* F6 K1 Li1 Pb1 (#163): r²SCAN volume per atom 16.3 A^3/atom
* Ag5 Cl12 Na1 (#2): r2SCAN+rVV10 density-of-states mass md* for holes 12 mₑ, effective density of states in the valence band at 300 K 1e+21 per cm³, splitting between the top valence band and the next same-spin band 0.00 eV
* Ga16 Pd3 Sc4 (#123): r²SCAN optical reflectivity R at 450 nm 62 %, optical reflectivity R at 550 nm 62 %, optical reflectivity R at 633 nm 62 %, optical reflectivity R at 650 nm 62 %
* Ga2 Mo1 O6 V1 (#15): r2SCAN+U electric field gradient (EFG) Vzz at gallium nuclei 5.47 ×10²¹ V/m², EFG asymmetry parameter η at the Ga site 0.30, Ga quadrupolar coupling magnitude 22.6 MHz, Ga NQR frequency ν_NQR (highest line) 11.5 MHz, electric field gradient (EFG) Vzz at vanadium nuclei -6.09 ×10²¹ V/m², EFG asymmetry parameter η at the V site 0.06
* Ga3 Si1 Sr3 (#12): r²SCAN interband part of Im ε(ω) at a photon energy of 3 eV 13, interband part of Im ε(ω) at a photon energy of 5 eV 5.1
* C8H24AlGe2P (#2): r2SCAN+rVV10 E(VB) − E(VB−1) 0.36 eV
* Ag3 In4 (#147): r²SCAN nearest-neighbour spacing d(Ag–Ag) 2.78 Å, Ag–In nearest-neighbor distance 2.86 Å
* Fe1 Ru1 Si1 V1 (#216): r²SCAN (remark: metallic, and in good metals electrons carry most of the heat) Pugh ratio (K/G) 2.57, longitudinal sound velocity vL 6.53 km/s, shear wave velocity 3.31 km/s, average speed of sound 3.71 km/s, Debye temperature θD 480 K, amorphous limit of the lattice thermal conductivity 1.4 W m⁻¹ K⁻¹
* Ca3 P2 Pd1 (#62): r²SCAN E_f -1.20 eV/atom
* YSc6Zr (P-6m2): r²SCAN average Bader charge of Y -0.16 e, average Bader charge of Sc 0.59 e, average Bader charge of Zr -3.12 e
* Ba2 Cd2 P3 (#12): r2SCAN+rVV10 calculated Eg^dir 0.48 eV
* Cl6 Cu2 Li1 Mn1 (#15): r2SCAN+U orbital-resolved DOS at EF for Cu 3d (eV⁻¹ per Cu atom) 0.65, orbital-resolved DOS at EF for Mn 3d (eV⁻¹ per Mn atom) 0.023, orbital-resolved DOS at EF for Cl 3p (eV⁻¹ per Cl atom) 0.093